First-principles data

[r²SCAN] Sr3In7Ga4 in C2/m, #12: maximum ρλ over the transport axes = 29.7 ×10⁻¹⁶ Ω m²
[r²SCAN] CaRh2B2N in I4/mmm, #139: maximum ρλ over the transport axes = 34.8 ×10⁻¹⁶ Ω m²
[r²SCAN] Mg3Ag2Ga2 in Immm, #71: maximum ρλ over the transport axes = 17.4 ×10⁻¹⁶ Ω m²
[r²SCAN] TiTaB4 in Immm, #71: maximum ρλ over the transport axes = 9.35 ×10⁻¹⁶ Ω m²
[r²SCAN] TaPt8 in I4/mmm: maximum ρλ over the transport axes = 8.42 ×10⁻¹⁶ Ω m²
[r²SCAN] Ba3RhSn3 in C2/m, #12: maximum ρλ over the transport axes = 109 ×10⁻¹⁶ Ω m²
[r²SCAN] YScAg4 in Cmmm, #65: maximum ρλ over the transport axes = 20.5 ×10⁻¹⁶ Ω m²
[r²SCAN+rVV10] CaSn2Se4 in Cmcm, #63: maximum ρλ over the transport axes = 175 ×10⁻¹⁶ Ω m²
[r²SCAN] ZrMn2C2 in P-3m1: maximum ρλ over the transport axes = 35.4 ×10⁻¹⁶ Ω m²
[r²SCAN] Sc3Ag4Si4 in Immm, #71: maximum ρλ over the transport axes = 34.0 ×10⁻¹⁶ Ω m²
[r²SCAN] DyFe6Ga6 in Immm, #71: maximum ρλ over the transport axes = 28.3 ×10⁻¹⁶ Ω m², current spin polarisation P = 66 %
[r²SCAN] ScRh3 in P6_3/mmc, #194: maximum ρλ over the transport axes = 10.6 ×10⁻¹⁶ Ω m²
[r²SCAN] ZrAl5 in Cmmm: maximum ρλ over the transport axes = 15.1 ×10⁻¹⁶ Ω m²
[r²SCAN] Ir2AgB2 in I4/mmm, #139: maximum ρλ over the transport axes = 117 ×10⁻¹⁶ Ω m²
[r²SCAN] Ca6MgAl2 in Immm, #71: maximum ρλ over the transport axes = 34.3 ×10⁻¹⁶ Ω m², current spin polarisation P = 29 %
[r²SCAN] Sr2Mg6Sn3 in P-62m, #189: maximum ρλ over the transport axes = 72.5 ×10⁻¹⁶ Ω m²